Simulation summary

RuLa2LiO6 (space group #14)
functional: DFT-r2SCAN
compression modulus: 105 GPa

Sc3AsS2 (space group #164)
functional: DFT-r2SCAN
enthalpy of formation: -1.95 eV/atom

(10-2)-oriented RuGd2LiO6 surface (space group #14)
functional: DFT-r2SCAN
VBM depth below vacuum: 5.01 eV

Zn3BeTe4 (space group P-43m)
functional: r²SCAN's bands fitted to HSE06's (with spin-orbit coupling)
electronic band gap used (HSE06 hybrid functional, spin-orbit effects included): 2.47 eV

ZnTi3 (space group #221)
functional: DFT-r2SCAN
compression modulus: 108 GPa

ThSmN2 (space group #166)
functional: DFT-r2SCAN
remark: 4f moments left out
net magnetic moment μ: 0.00 Bohr magnetons per atom

Cd2Au4Ca (space group #139)
functional: DFT-r2SCAN
net magnetic moment μ: 0.00 Bohr magnetons per atom

beta-NaFeO2-type GaLiS2
functional: HSE06 with spin-orbit coupling where it matters, at 300 K
hole density-of-states effective mass (HSE06): 1.17 m_e

ordered Cd0.25Zn0.75S (space group #121), temperature: 300
functional: Boltzmann equation in r²SCAN
isotropic average of the lattice thermal conductivity at 300 K at the r2SCAN level: 14.0 W m-1 K-1
κ_lat along the lowest-conductivity axis (T = 300 K, BTE, r²SCAN): 13.25 W m-1 K-1
κph anisotropy ratio (max/min, 300 K, r2SCAN-BTE): 1.09
mean relative spectral width of the phonon modes at 300 K from Boltzmann transport theory at the r²SCAN level: 1.49 %
proportion of κL due to wave-like phonon tunnelling at 300 K (Boltzmann equation, r2SCAN): 0.92 %

Ag2CaS2 (space group #164)
functional: DFT-HSE06
calculated energy gap: 1.85 eV

Zn2MgSe3 (space group #36), temperature: 900, bands: hse06, carriers: electrons, doping: 19
functional: strained cells' stresses (r²SCAN)
P-wave modulus (AMSET input): 91 GPa

Bi2IrO6 (space group P42/mnm)
functional: DFT-r2SCAN
difference in reflectivity between polarization directions at a wavelength of 633 nm: 6 points
average interband ε2 from 800 to 2500 nm: 17.1
⟨σ_abs⟩/V over the 700–1350 nm band for a small sphere in H₂O: 16.3 μm² per μm³
⟨σ_abs⟩/V over the 400–700 nm band for a small sphere in H₂O: 14.5 μm² per μm³

Sn2La4I3 (space group #164)
functional: r²SCAN with the coupling to phonons
Sommerfeld constant γ from r2SCAN: 10.66 mJ/(mol K²)

AgSmO2 (space group #166)
functional: HSEsol
mass per unit volume: 6.97 g/cm3
E_hull (compound itself excluded from the hull): 12 meV atom⁻¹

PbK2O3 (space group #36)
functional: r²SCANh
net magnetic moment μ: 0.00 Bohr magnetons per atom

Zn2Au3Sr2 (space group #63)
functional: DFT-r2SCAN
compression modulus: 63 GPa

In2Se5 (space group #12)
functional: HSE06, on the structure from r²SCAN+rVV10, of the electrons alone, at long wavelengths
Δn (HSE06): 1.113
n_HSE06: 3.026

LaSiBO5 (space group #144)
functional: DFT-r2SCAN
elastic shear modulus: 68 GPa
Young's modulus E: 178 GPa

PdNi3Si4 (space group #11)
functional: DFT-r2SCAN
enthalpy of formation: -0.46 eV/atom

Al2SrO4 (space group #4)
functional: r²SCANh, of the electrons alone, at long wavelengths
refractive index anisotropy (Δn): 0.010
RI: 1.639
expt.: refractive index 1.663 (at 589 nm, greatest principal value)

BeAg2SiTe4 (space group #121)
functional: a fit to the RPA's screening (on r²SCAN's bands)
inverse screening length: 1.18 Å⁻¹

VYO4 (space group #141)
functional: DFT-HSE06
net magnetic moment μ: 0.00 Bohr magnetons per atom

HfAgRbSe3 (space group #63)
functional: DFT-r2SCAN
elastic shear modulus: 22 GPa
Young's modulus E: 54 GPa

ScCu2Te3 (space group #12)
functional: DFT-r2SCAN
atomic volume: 25.2 Å³/atom

ZnAl2GeN4 (space group I-42m)
functional: DFT-r2SCAN
net magnetic moment μ: 0.00 Bohr magnetons per atom

monoclinic WNiO4
functional: DFT-HSE06
thermal-conductivity-weighted median phonon mean free path at 300 K from HSE06 BTE calculations: 30.4 nm
proportion of heat-carrying phonon scattering due to 4-phonon interactions at 300 K (Peierls-Boltzmann equation, HSE06 hybrid functional): 3.8 %
HSE06 gain in phonon thermal conductivity at 300 K on removing isotope scattering: 0.8 %

Mn3V2O8 (space group Cmce), gap: own, wavelength: 496, thickness: 200
functional: r²SCAN+U
calculated energy of the absorption threshold above the fundamental gap: 0.07 eV
calculated Kane parameter Ep for the transition across the lowest direct bandgap: 0.27 eV
refractive index at 496 nm: 3.19
double refraction for 496 nm light: 0.426

CrFeY2O6 (space group #14)
functional: r²SCAN+U
net magnetic moment μ: 0.00 Bohr magnetons per atom

NiGeF6 (space group #148)
functional: DFT-r2SCAN
compression modulus: 42 GPa

(111)-oriented PdCuO2 surface (space group #53)
functional: DFT-r2SCAN
VBM depth below vacuum: 5.54 eV

MgHfN2 (space group I41/amd)
functional: DFT-HSE06
calculated smallest direct gap: 1.76 eV
calculated band gap in the presence of spin-orbit coupling: 1.70 eV

In3Rh4Mn (space group #123)
functional: DFT-r2SCAN
calculated energy gap: 0.00 eV